PBE gives a 2D sheet of Mo3Nb2VS12 an enthalpy of mixing from the two-dimensional end members MoVS4 and MoNbS4 of the same structure type of 2.178 meV/atom.